DFT results

Crystal  Symmetry  Method  K0 [GPa]  measured
ferroelectric LiTaO3  R3c  DFT (PBE)  123  bulk modulus 126.36 GPa (trigonal, 298 K, adiabatic, Hill average of single-crystal elastic constants)
Zn2PBr  R3m  PET-OMAD-S+D3(BJ) (machine-learned potential)  44  -
Mg2Zn2CdO5  Cm  MACE-MPA-0 (machine-learned potential)  108  -
CuAlTi2O6  R3  DFT (PBE)  186  -
Be5Zr  P6/mmm  r2SCAN meta-GGA  129  -
Si3Ge  P-4m2  DFT (PBEsol)  88  -
SnPbSi2Ge4  Pm  PET-MAD-S 1.6 (machine-learned potential)  57  -
Sn7Ge3Si2  P3m1  DFT (PBE)  45  -
Ga3AlAs2Bi2  Pm  PET-OMat-S (machine-learned potential)  46  -
WAlN2  P3m1  SevenNet-0 (machine-learned potential)  181  -
CdNiS2  P3m1  PET-OMat-S (machine-learned potential)  64  -
W2Mo5  R-3m  PET-MAD-S 1.6 (machine-learned potential)  195  -
Mo3Se5Te  Cm  PET-OMAD-S+D3(BJ) (machine-learned potential)  73  -
HfNb2VO8  Pmmm  PET-OMat-S (machine-learned potential)  203  -
Ru4CuAg3  R-3m  PET-OMAD-S (machine-learned potential)  209  -
Mo2WO9  Cmmm  MACE-MPA-0 (machine-learned potential)  153  -